Within rev-vdW-DF2, the dissociation of adsorbed N$_{2}$H$_{4}$ into 2 adsorbed NH$_{2}$ on Ru(0001) at a Cp precoverage of 1.3 nm⁻² (1.59 nm² cell) is found to have a N–N distance at the transition state (breaking bond) of 1.83 Å, a TS imaginary mode frequency with a frozen slab (absolute value) of 437 cm⁻¹, a q$_{ads}$(TS), net Bader charge of -0.10 e and a zero-point energy correction to the forward activation energy of -0.09 eV.
Within rev-vdW-DF2, NHNH* dissociation to 2 NH* on the Hf/N termination of HfN(100) (remark: the program warned about an electronic state) is found to have a N–N distance at the transition state (breaking bond) of 1.93 Å, a TS imaginary mode frequency with a frozen slab (absolute value) of 537 cm⁻¹, a q$_{ads}$(TS), net Bader charge of -1.50 e and a zero-point energy correction to the forward activation energy of -0.09 eV.
the reaction N2* → 2 N* on N/Ti-terminated TiN(100) was studied in rev-vdW-DF2 (remark: a much lower path may exist), where its N–N distance at the transition state (breaking bond) equals 2.04 Å, its TS imaginary mode frequency with a frozen slab (absolute value) equals 362 cm⁻¹, its q$_{ads}$(TS), net Bader charge equals -1.46 e and its zero-point energy correction to the forward activation energy equals -0.05 eV.
Within rev-vdW-DF2, N$_{2}$* dissociation into 2 N* on the Al/Co-terminated CoAl(110) surface is found to have a N–N distance at the transition state (breaking bond) of 1.81 Å, a TS imaginary mode frequency with a frozen slab (absolute value) of 487 cm⁻¹, a q$_{ads}$(TS), net Bader charge of -2.22 e and a zero-point energy correction to the forward activation energy of -0.08 eV.
N$_{2}$O(a) → NO(a) + N(a) on the Co(0001) facet was studied in rev-vdW-DF2, where its N–N distance at the transition state (breaking bond) equals 1.75 Å, its TS imaginary mode frequency with a frozen slab (absolute value) equals 318 cm⁻¹, its q$_{ads}$(TS), net Bader charge equals -1.18 e and its zero-point energy correction to the forward activation energy equals -0.02 eV.
CH$_{3}$N(CH)NH$_{2}$* dissociation into CH$_{3}$NCH* and NH$_{2}$* on Ni(111) was studied in rev-vdW-DF2, where its N–N distance at the transition state (breaking bond) equals 1.87 Å, its TS imaginary mode frequency with a frozen slab (absolute value) equals 436 cm⁻¹, its q$_{ads}$(TS), net Bader charge equals -0.41 e and its zero-point energy correction to the forward activation energy equals -0.10 eV.
the reaction N2* → 2 N* on Mo/N-terminated β-Mo2N(001) was studied in rev-vdW-DF2 (remark: the barrier may be too low, as DFT didn't follow the whole path), where its N–N distance at the transition state (breaking bond) equals 2.15 Å, its TS imaginary mode frequency with a frozen slab (absolute value) equals 153 cm⁻¹, its q$_{ads}$(TS), net Bader charge equals -1.73 e and its zero-point energy correction to the forward activation energy equals -0.06 eV.
NH$_{2}$NH* dissociation into NH$_{2}$* and NH* on Mo(111) was studied in rev-vdW-DF2, where its N–N distance at the transition state (breaking bond) equals 1.85 Å, its TS imaginary mode frequency with a frozen slab (absolute value) equals 541 cm⁻¹, its q$_{ads}$(TS), net Bader charge equals -0.79 e and its zero-point energy correction to the forward activation energy equals -0.10 eV.
Within rev-vdW-DF2, N$_{2}$O(a) → NO(a) + N(a) on the Rh(111) facet is found to have a N–N distance at the transition state (breaking bond) of 1.62 Å, a TS imaginary mode frequency with a frozen slab (absolute value) of 314 cm⁻¹, a q$_{ads}$(TS), net Bader charge of -0.92 e and a zero-point energy correction to the forward activation energy of -0.05 eV.
Within rev-vdW-DF2, N$_{2}$* -> 2 N* on Si-terminated CoSi$_{2}$(111) (remark: the surface itself rearranges; a much lower path may exist) is found to have a N–N distance at the transition state (breaking bond) of 2.04 Å, a TS imaginary mode frequency with a frozen slab (absolute value) of 248 cm⁻¹, a q$_{ads}$(TS), net Bader charge of -2.88 e and a zero-point energy correction to the forward activation energy of -0.01 eV.